Within r2SCAN+rVV10, harmonic, cubic Ba3PCl3 in No. 221 is found to have an RMS displacement of Ba along one axis at 298 K (r2SCAN+rVV10) of 0.115 Å.